We ran HSE06 on LiBe4P3 (space group I-4m2) and found that its calculated minimum vertical gap between the valence and conduction bands is 1.63 eV.
When CrRe2O2F7 (space group C2/c, No. 15) is calculated with r2SCAN+U, the calculated minimum vertical gap between the valence and conduction bands is 0.34 eV.